We ran r2SCAN+rVV10 on the band of the bend of OH bonded to Si (mixed with the Si-O stretch of OH bonded to Si; the lower in wavenumber of 2 such; one mode per cell) at the reacting site before the step Hf-O-H* + AlMe3 → Hf-O-AlMe2* + CH4 (earlier: HfCl4 binds at O-H and loses Cl as HCl, then H2O replaces the grafted group's Cl with OH, releasing HCl (three times)) on α-cristobalite SiO2(101) with a single-silanol density of 4.9 nm⁻² (simulation cell of 1.6 nm²) (remark: such values missed their lab check in r2SCAN+rVV10) and found that its band position (harmonic approximation) is 987 1/cm.